Nb4S5Se3 (P3m1, #156), (0001) biaxial strain, ε_∥ = +3%, ε_⊥ = 0
functional: GFN1-xTB (tight binding)
average DOS within approximately ±0.4 eV of the Fermi level: 1.044 states/eV per atom
strain energy: 11.21 meV/atom
average in-plane stress (tensile positive): 3.159 GPa

IrNi (R-3m, #166)
functional: GGA-PBEsol
average DOS within approximately ±0.4 eV of the Fermi level: 1.528 states/eV per atom